Computed values

formula & space group & functional & theoretical smallest valence-to-conduction band gap at the same k-point [eV] \\
\hline
PbZnSe2 & P-6m2 & DFT-HSE06 & 0.790 \\
Hf3N2O3 & Cmcm & PBE0@PBE & 5.581 \\